DFT results

formula & space group & system & method & result & observed \\
\hline
RuCuAl2 & P4/mmm & Sn substituting for Al, 1 in 16 & PBEsol & a-axis lattice constant 3.052 Å; c lattice constant 5.699 Å; mean dopant–neighbour distance over the 14 closest atoms 2.818 Å; ΔV_atom/V_atom 1.699 % & - \\
Ag3Zn3Sn2 & Pmm2 & Al substituting for Sn (site 2 of 2), 1 in 8 & r2SCAN & a-axis lattice constant 4.622 Å; unit-cell parameter b 5.972 Å; c lattice constant 5.271 Å; mean dopant–neighbour distance over the 12 closest atoms 2.854 Å; ΔV_atom/V_atom -2.523 % & - \\
SnGe2SiO8 & C2/m & - & PBEsol & a-axis lattice constant 8.794 Å; unit-cell parameter b 5.870 Å; c lattice constant 4.483 Å & - \\
ilmenite-type LiTaO3 & R-3 & - & r2SCAN & a-axis lattice constant 5.213 Å; c lattice constant 14.24 Å; calculated density 7.011 g cm⁻³; nearest-neighbor distance averaged over all atoms 1.954 Å; Li–neighbour distance averaged over the 6 closest atoms 2.206 Å & LiTaO3 (R3c): density 7.454 g/cm³ \\
HgCdS2 & Pmn2_1 & - & r2SCAN & a-axis lattice constant 4.189 Å; unit-cell parameter b 7.230 Å; c lattice constant 6.820 Å; calculated density 6.063 g cm⁻³; nearest-neighbor distance averaged over all atoms 2.553 Å; minimum distance between any two atoms 2.549 Å & - \\
dhcp Al & - & under +2% of biaxial strain in the (0001) plane & PBEsol & a-axis lattice constant 2.893 Å; c lattice constant 9.204 Å & - \\
Sc3Y2N5 & R-3m & - & PBEsol & a-axis lattice constant 3.275 Å; c lattice constant 40.08 Å & - \\
MoTa5C6 & C2/m & - & PBEsol & a-axis lattice constant 10.36 Å; unit-cell parameter b 3.129 Å; c lattice constant 8.844 Å; calculated density 13.73 g cm⁻³; nearest-neighbor distance averaged over all atoms 2.196 Å; β (conventional cell) 115.2 ° & - \\